Simulation summary

At the r²SCAN level, Ba(N3)Cl in P21/m, No. 11 shows a splitting between the lowest and next conduction bands at the conduction band minimum of 0.57 eV, a minimum VB1–VB2 splitting over states near the VBM of 0.00 eV, a smallest principal effective mass of holes of 3.96 m0, a largest principal effective mass of holes of 20.15 m0, an abs(E_v↑ − E_v↓) of 0.00 eV and a splitting between the top two valence bands at the VBM of 0.04 eV.
At the r²SCAN+rVV10 level, BaSn3O4 in P-62c, No. 190 shows a splitting between the lowest and next conduction bands at the conduction band minimum of 0.10 eV, a minimum VB1–VB2 splitting over states near the VBM of 0.00 eV, a smallest principal effective mass of holes of 1.07 m0, a largest principal effective mass of holes of 1.18 m0, an abs(E_v↑ − E_v↓) of 0.00 eV and a splitting between the top two valence bands at the VBM of 0.00 eV.
At the r²SCAN level, BaReN3 in C2/c, No. 15 shows a splitting between the lowest and next conduction bands at the conduction band minimum of 0.23 eV, a minimum VB1–VB2 splitting over states near the VBM of 0.00 eV, a smallest principal effective mass of holes of 3.91 m0, a largest principal effective mass of holes of 10.76 m0, an abs(E_v↑ − E_v↓) of 0.00 eV and a splitting between the top two valence bands at the VBM of 0.08 eV.
At the r²SCAN+rVV10 level, Bi2Sn3Te6 in R-3m, No. 166 shows a splitting between the lowest and next conduction bands at the conduction band minimum of 0.18 eV, a minimum VB1–VB2 splitting over states near the VBM of 0.30 eV, a smallest principal effective mass of holes of 0.24 m0, a largest principal effective mass of holes of 1.24 m0, an abs(E_v↑ − E_v↓) of 0.00 eV and a splitting between the top two valence bands at the VBM of 0.55 eV.
According to r²SCAN+rVV10, Y2BeO4 in Pnma, No. 62 has a splitting between the lowest and next conduction bands at the conduction band minimum of 0.49 eV, a minimum VB1–VB2 splitting over states near the VBM of 0.00 eV, a smallest principal effective mass of holes of 1.36 m0, a largest principal effective mass of holes of 5.20 m0, an abs(E_v↑ − E_v↓) of 0.00 eV and a splitting between the top two valence bands at the VBM of 0.14 eV.
At the r²SCAN level, In3Sb5O12 in I-43m, No. 217 shows a splitting between the lowest and next conduction bands at the conduction band minimum of 0.89 eV, a minimum VB1–VB2 splitting over states near the VBM of 0.00 eV, a smallest principal effective mass of holes of 4.30 m0, a largest principal effective mass of holes of 4.30 m0, an abs(E_v↑ − E_v↓) of 0.00 eV and a splitting between the top two valence bands at the VBM of 0.29 eV.
At the r²SCAN level, K2SnO3 in Pnma, No. 62 shows a splitting between the lowest and next conduction bands at the conduction band minimum of 1.22 eV, a minimum VB1–VB2 splitting over states near the VBM of 0.00 eV, a smallest principal effective mass of holes of 3.71 m0, an abs(E_v↑ − E_v↓) of 0.00 eV and a splitting between the top two valence bands at the VBM of 0.03 eV.
At the r²SCAN level, PbAs2O6 in P-31m, No. 162 shows a splitting between the lowest and next conduction bands at the conduction band minimum of 2.27 eV, a minimum VB1–VB2 splitting over states near the VBM of 1.31 eV, a smallest principal effective mass of holes of 0.39 m0, a largest principal effective mass of holes of 0.97 m0, an abs(E_v↑ − E_v↓) of 0.00 eV and a splitting between the top two valence bands at the VBM of 1.52 eV.
According to r²SCAN, HfW2O8 in C2/c has a splitting between the lowest and next conduction bands at the conduction band minimum of 0.47 eV, a minimum VB1–VB2 splitting over states near the VBM of 0.00 eV, a smallest principal effective mass of holes of 2.17 m0, a largest principal effective mass of holes of 10.26 m0, an abs(E_v↑ − E_v↓) of 0.00 eV and a splitting between the top two valence bands at the VBM of 0.09 eV.
At the r²SCAN level, orthorhombic CaHfO3 in Pnma, No. 62 shows a splitting between the lowest and next conduction bands at the conduction band minimum of 0.16 eV, a minimum VB1–VB2 splitting over states near the VBM of 0.00 eV, a smallest principal effective mass of holes of 0.69 m0, a largest principal effective mass of holes of 3.67 m0, an abs(E_v↑ − E_v↓) of 0.00 eV and a splitting between the top two valence bands at the VBM of 0.05 eV.
According to r²SCAN+rVV10, InAlS3 in P61, No. 169 has a splitting between the lowest and next conduction bands at the conduction band minimum of 0.36 eV, a minimum VB1–VB2 splitting over states near the VBM of 0.00 eV, a smallest principal effective mass of holes of 1.26 m0, a largest principal effective mass of holes of 6.34 m0, an abs(E_v↑ − E_v↓) of 0.00 eV and a splitting between the top two valence bands at the VBM of 0.05 eV.
At the r²SCAN level, hexagonal YGaO3 in P63cm, No. 185 shows a splitting between the lowest and next conduction bands at the conduction band minimum of 1.18 eV, a minimum VB1–VB2 splitting over states near the VBM of 0.00 eV, a smallest principal effective mass of holes of 2.29 m0, a largest principal effective mass of holes of 5.77 m0, an abs(E_v↑ − E_v↓) of 0.00 eV and a splitting between the top two valence bands at the VBM of 0.12 eV.
At the r²SCAN+rVV10 level, CaCdF4 in I41/amd shows a splitting between the lowest and next conduction bands at the conduction band minimum of 3.33 eV, a minimum VB1–VB2 splitting over states near the VBM of 0.00 eV, a smallest principal effective mass of holes of 2.85 m0, a largest principal effective mass of holes of 8.01 m0, an abs(E_v↑ − E_v↓) of 0.00 eV and a splitting between the top two valence bands at the VBM of 0.26 eV.
According to r²SCAN+rVV10, Cs2AgSbCl6 double perovskite in Fm-3m, No. 225 has a splitting between the lowest and next conduction bands at the conduction band minimum of 2.10 eV, a minimum VB1–VB2 splitting over states near the VBM of 1.18 eV, a smallest principal effective mass of holes of 0.42 m0, a largest principal effective mass of holes of 0.42 m0, an abs(E_v↑ − E_v↓) of 0.00 eV and a splitting between the top two valence bands at the VBM of 1.28 eV.